Formula & Symmetry & System & Functional & Orientationally averaged effective hole mass (harmonic average) [m_0] \\
\hline
PbIn2Te4 & I422 & on the lattice of BaIn2Te4 & GGA-PBEsol & 0.322 \\